{"compound": "Bi2Te2Se", "system": "nanosheet", "method": "DFT (PBEsol)", "ionisation energy [eV]": 5.4}
{"compound": "NbN", "space_group": "P63mc", "experimental value": "NbN (hexagonal): formation enthalpy -56.8 kcal/mol, or -1.23 eV/atom", "method": "DFT (LDA)", "formation energy per atom [eV per atom]": -1.1}
{"compound": "WSSe", "system": "nanosheet, uniaxial strain εyy = +3%, y in-plane and ⊥ shortest lattice vector", "method": "DFT (PBEsol)", "remark": "without LO-TO splitting", "highest optical phonon frequency at Γ [cm^-1]": 404}
{"compound": "FePtPdNi", "space_group": "Pmmm", "system": "+1.5% equibiaxial strain in (010)", "method": "DFT (LDA)", "average volume per atom [Å3/atom]": 13}